At the r2SCAN meta-GGA level, the (10-10) surface of PdNi3 [R-3m] (5.2 Å film) shows a surface energy σ of 1.99 J/m^2. According to PET-MAD-S 1.6 (machine-learned potential), the (010) surface of Cu2In2Sb [C2/m] (11.5 Å film) has a surface energy σ of 0.63 J/m^2. At the DFT (PBEsol) level, an ordered LaP0.8Sb0.2(100) slab [#12] (12.4 Å thick) shows a surface energy σ of 1.44 J/m^2. At the PET-OMat-S (machine-learned potential) level, the (101) surface of Ta2Ge [I4/mcm] (10.0 Å film) shows a surface energy σ of 1.97 J/m^2. According to MS-PBEl, a Ba2CuO3(100) slab [#71] (7.5 Å thick) (remark: doubtful: it includes the strain energy of another functional's geometry) has a surface energy σ of 0.82 J/m^2. According to DFT (PBEsol), a Mo5Ir4Rh(110) slab [#123] (7.7 Å thick) has a surface energy σ of 3.47 J/m^2. According to r2SCAN meta-GGA, the (001) surface of CuPbAsO4 [P-1] (15.0 Å film) has a surface energy σ of 0.78 J/m^2. At the HSE06 hybrid DFT level, a LaGa4Al(110) slab [#63] (12.9 Å thick) (remark: doubtful: it includes the strain energy of another functional's geometry) shows a surface energy σ of 0.66 J/m^2. At the LDA (VWN) level, the (110) surface of Pd4CuIn [C2/m] (10.4 Å film) (remark: doubtful: it includes the strain energy of another functional's geometry) shows a surface energy σ of 1.99 J/m^2. At the r2SCAN+D3(BJ) level, a Hf2Au3(101) slab [#129] (10.2 Å thick) shows a surface energy σ of 2.40 J/m^2. According to DFT-LDA, the (010) surface of Ga2Al3AsSb4 [Cm] (8.6 Å film) (remark: doubtful: it includes the strain energy of another functional's geometry) has a surface energy σ of 0.69 J/m^2. According to HSEsol, a Ti2TaMo3(11-20) slab [#156] (9.1 Å thick) (remark: doubtful: it includes the strain energy of another functional's geometry) has a surface energy σ of 2.75 J/m^2. According to r2SCAN+rVV10, a WAlO4(110) slab [#12] (4.8 Å thick) has a surface energy σ of 1.71 J/m^2. According to r2SCAN meta-GGA, a LiSeAsS(010) slab [#8] (7.9 Å thick) has a surface energy σ of 0.20 J/m^2. According to PET-OMat-S (machine-learned potential), the (010) surface of HfNb2P [Cmcm] (14.7 Å film) has a surface energy σ of 2.14 J/m^2. At the PET-OMat-S (machine-learned potential) level, a Rh3Ni(100) slab [#139] (7.4 Å thick) shows a surface energy σ of 2.32 J/m^2. At the PET-OMat-S (machine-learned potential) level, a MnCo4(110) slab [#87] (7.7 Å thick) shows a surface energy σ of 2.75 J/m^2. At the DFT (PBEsol) level, a La4PdZn(101) slab [#124] (9.3 Å thick) shows a surface energy σ of 0.88 J/m^2. At the PET-OMat-S+D3(BJ) (machine-learned potential) level, an ordered Mg0.25Hg0.25Zn0.5Te(11-20) slab [#156] (6.6 Å thick) shows a surface energy σ of 0.36 J/m^2. According to r2SCAN meta-GGA, a Zr4NS(100) slab [#109] (7.9 Å thick) has a surface energy σ of 1.64 J/m^2. At the DFT (PBEsol) level, a SrSn5(010) slab [#71] (10.4 Å thick) shows a surface energy σ of 0.67 J/m^2. According to MACE-MPA-0 (machine-learned potential), an Y2Pt6P(10-11) slab [#166] (14.0 Å thick) has a surface energy σ of 1.24 J/m^2. At the r2SCAN meta-GGA level, the (010) surface of BaCF [C2/m] (8.7 Å film) shows a surface energy σ of 0.56 J/m^2. According to PET-OMat-S (machine-learned potential), the (001) surface of K2TlVSe4 [I-42m] (15.3 Å film) has a surface energy σ of 0.13 J/m^2.